Computed values

With HSE06 on r2SCAN geometries, we obtain for a Ga atom (bonded to 4 O; 3.98 Å from the defect) at an O vacancy holding one H (charge +1; as H on metal; the missing O was bonded to 1 In and 2 Ga; nearest metals Ga at 1.8 Å, Ga at 1.9 Å, In at 2.4 Å, Ga at 3.2 Å and Ga at 3.5 Å) in amorphous In-Ga-Zn oxide (In:Ga:Zn = 1:4:1) (remark: such values missed their lab check; a learned potential made the glass) a NQCC C_Q for Ga-71 of -21.3 MHz.